Calculated properties

SiO$_{2}$/Si(001) interface, Si dangling bond (backed by three Si, a model of the Pb1 centre) with added O near the interface, 0.7 Å into the Si from interface 2; HSE06 hybrid DFT (remark: one site in one model; shallow levels aren't counted; a lower structure may be missing; the passivant also bonds to other atoms; the defect moves or rebonds away from this site; a nearby site is lower); stable charge with the Fermi level at the VBM of Si 1 e; stable charge with the Fermi level at the CBM of Si 0.00 e
interstitial H near the interfaces of HfO$_{2}$ on an interfacial SiO$_{2}$ layer on Si(001), 6.5 Å into the Si from interface 1, the upper (001) face of Si against SiO2, bonded to 2 Si at charge +1, bonded to 1 Si at charge -1; r2SCAN meta-GGA (remark: one site in one model; shallow levels aren't counted; its depth differs with its charge); stable charge with the Fermi level at the VBM of Si 1 e; stable charge with the Fermi level at the CBM of Si -1 e